Task: estimate the GGA-PBEsol result for Ra$_{2}$LaMoO$_{6}$ (space group Fm$\bar{3}$m).
Answer: frequency of the lowest Γ-point optical mode (negative values denote imaginary frequencies) -41.20 1/cm